{"compound": "the reaction Mo((CH3)3CN)2Cl* → Mo((CH3)3CN)2* + Cl* on Mo(110)", "method": "r²SCAN+rVV10//rev-vdW-DF2", "remark": "the same calculation in rev-vdW-DF2 missed its lab check; the barrier may be too low, as DFT didn't follow the whole path", "activation barrier from the adsorbed reactant [eV]": 0.11}
{"compound": "aqueous-phase conversion of [Ga(C₂H₈N₂)(H₂O)₄]³⁺ to [Ga(C₂H₈N₂)₂(H₂O)₂]³⁺ by uptake of neutral C₂H₈N₂ and loss of 2 H₂O", "system": "ligand, in any protonation state: ethylenediamine", "method": "LC-ωPBE-D3(BJ)/SMD//B3LYP-D4 with no outer waters", "remark": "the same calculation in ωB97M-V/SMD missed its lab check; the method's mean absolute error on like measurements is 8.8 log units", "log10 of the binding constant at 25 °C": 18.7}
{"compound": "wurtzite Ga0.75Sc0.25N with La on 4.17% of the cation sites", "system": "stress-free, one quasi-random Ga34Sc12La2N48 cell", "method": "DFT-HSE06", "remark": "not checked against measurements", "static permittivity perpendicular to c (at fixed strain)": 10.75, "static permittivity along c (at fixed strain)": 13.29}
{"compound": "a free-standing (100) film of 6 cation layers cut from polar orthorhombic (Pca21) ZrO2", "system": "polar axis c, with 2 × (O replaced by 2 F) on each face per 26 Å² cell", "method": "one-shot HSE06 on r²SCAN+rVV10 orbitals and geometries", "remark": "not checked against measurements; the k-mesh can miss a band edge", "electron affinity (from the bulk band edge, mean of both faces) [eV]": 4.51}
{"compound": "In-Ga-Zn oxide (amorphous, 4:1:1 metal atomic ratio)", "system": "In atom (neighbours O at 2.06, 2.12, 2.15, 2.17 and 2.23 Å; nearest metal In at 3.16 Å; 3.5 Å from the defect) at interstitial H (charge +1; as a hydroxyl; nearest metals In at 2.6 Å, In at 2.6 Å, In at 2.7 Å, In at 3.2 Å and In at 3.5 Å)", "method": "HSE06 on r²SCAN geometries", "remark": "such values missed their lab check, which had only other elements; a learned potential made the glass; the structure isn't a minimum in HSE06", "quadrupole coupling C_Q of ¹¹⁵In [MHz]": 326, "field-gradient asymmetry η": 0.39}
{"compound": "bare Ru(0001) surface relative to amorphous HfO₂ with 6.7 OH nm⁻²", "system": "initial uptake of MoO2Cl2 after the inhibitor (dimethylamino)trimethylsilane (100 Pa; a full layer wherever it stays), p_precursor = 10 Pa", "method": "transition-state theory on rev-vdW-DF2//r²SCAN+rVV10 (no better than guessing on published processes)", "remark": "this method missed its lab check on sticking probabilities; first steps on ideal surfaces, not a film's selectivity; one patch of a glass that a learned potential made; this approach missed its lab check on selectivity; uptake on Ru(0001) is rough", "log10 of the uptake rate on Ru(0001) over that on HfO2 (250 °C)": 2.7}
{"compound": "rocksalt MgO with 6 Mg replaced by Be in a supercell of 16 formula units", "system": "0 K clamped monodomain response, lowest-energy atomic arrangement found, zero-stress geometry in P1, axes a_pc ≤ b_pc ≤ c_pc", "method": "DFT-PBEsol", "remark": "not checked against measurements; the rock-salt cell is probably only metastable; the rock-salt cell is far from its ideal form; r2SCAN+rVV10 misses the rise in permittivity seen in real (Be,Mg)O films", "permittivity between fields of ±1 MV/cm (along c)": 19.2, "polarization induced by 1 MV/cm (along c, in the stiffer sense) [μC/cm²]": 1.60, "energy density stored at 1 MV/cm (along c, in the stiffer sense) [J/cm³]": 0.79, "polarization induced by 1 MV/cm (along c, in the softer sense) [μC/cm²]": 1.63, "energy density stored at 1 MV/cm (along c, in the softer sense) [J/cm³]": 0.82}
{"compound": "bare Pt(111)", "system": "tricarbonyl(trimethylenemethane)ruthenium adsorbed, 1.07 nm² cell", "method": "transition-state theory on optB88-vdW//r²SCAN+rVV10", "remark": "not checked against measurements; its electronic state is in doubt; the adsorbed molecule has a nearly broken bond", "Arrhenius activation energy of molecular desorption (250 °C) [eV]": 3.29, "log10 of the rate constant of molecular desorption in s⁻¹ (150 °C)": -20.0, "log10 of the rate constant of molecular desorption in s⁻¹ (250 °C)": -12.5, "log10 of the rate constant of molecular desorption in s⁻¹ (350 °C)": -7.4, "log10 of the rate constant of molecular desorption in s⁻¹ (450 °C)": -3.8}
{"compound": "4H-SiC", "space_group": "P63mc", "system": "interstitial N next to interstitial O, 4H polytype, charge 0, spin 1/2, about Cs symmetry, nucleus: C with 1 N at 1.35 Å, 1 O at 1.36 Å and 2 Si at 1.89 Å, 1.35 Å from the atom with the most spin", "method": "r²SCAN on HSE06 geometries", "remark": "this charge is never the stable one; in a test radical the isotropic part was over 25% off the all-electron value", "isotropic ¹³C hyperfine coupling a [MHz]": -3.08, "axial ¹³C hyperfine coupling b (A∥ = a + 2b) [MHz]": 21.0}
{"compound": "interstitial O in a stack of monoclinic HfO2(001) between TaC(001) electrodes", "system": "2.1 Å from the electrode's outer plane at interface 2, 7.5×10¹³ per cm²", "method": "DFT-PBEsol", "remark": "one site in one model", "number of Bader electrons that the electrode gains from the defect": -0.69, "Bader charge of the O atom [e]": -1.26}
{"compound": "zircon-type HfSiO₄", "system": "V_{O}, M_tot = 0 μ_B at q = -2, M_tot = 1 μ_B at q = -3", "method": "HISS", "remark": "the spin is unsure; a lower electronic state was found; such values missed their lab check", "vertical photoionization energy (electron release from charge -3) [eV]": 1.65, "vertical emission energy if radiative (hole capture at charge -3) [eV]": 6.56}
{"compound": "bare Si(100) p(2×2) surface with tilted dimers", "system": "O atom (bonded to C and Ti; one of 2 alike) of intact adsorbed Ti(OMe)4, coverage = 0.85/nm2", "method": "r²SCAN ΔSCF on r²SCAN+rVV10 geometries", "remark": "not checked against measurements", "initial-state part of the O 1s shift (relative to O bonded to C and Ti in gaseous Ti(OMe)4) [eV]": 1.93}